Calculated properties

Crystal  System  Theory  Remark  Solute segregation energy to the energetically preferred site from a substitutional site in bulk NiAl (negative if bound) [eV]
Mo substituting for Al at the Σ5 (310)[001] symmetric tilt grain boundary in CsCl-type NiAl  one solute atom per 0.78 nm²  PBEsol  not checked against measurements  -0.39